Calculated properties

## HfTe3Se (Ama2)
LDA results
remark: doubtful: it includes the strain energy of another functional's geometry
enthalpy of mixing ΔH_mix from the P4/mcc end members HfTe4 and HfSe4: 3.650 meV/atom